Calculated properties

formula; symmetry; method; shear elastic modulus [GPa]; Young's modulus E [GPa]
AgK; R-3m, No. 166; DFT-r2SCAN; 3; 9